Simulation summary

GGA-PBE run on tungsten(IV) selenide (WSe2), nanosheet, on the lattice of WS2 finished: ⟨d_NN⟩ = 2.526 Å, separation of the outermost nuclei along the surface normal = 3.461 Å, mean distance d_avg of the 3 nearest atoms from the Se site = 2.526 Å
GGA-PBE run on Sc7InN8 [R-3m], +1.12% shear strain between [0001] and [1-100] finished: ⟨d_NN⟩ = 2.253 Å, shortest In–neighbor distance in the first coordination shell = 2.300 Å, maximum distance from In to its first-shell neighbors = 2.336 Å